[DFT-PBEsol] Ga₃TlS₄ (space group I422) (remark: doubtful: the gap is so narrow that the bands may be inverted): CBM effective mass = 0.35 m_e
[GAM] Cu₃CaSi₃GeO₁₂ (space group R3̄) (remark: doubtful): CBM effective mass = 4.02 m_e